Simulation summary

Q: What does PBE give for a neutral Zn vacancy (site 3 of 3) in CdZn3O4 (space group P3m1) (32-atom cell, from the pure elements)?
A: The formation enthalpy is 5.08 eV.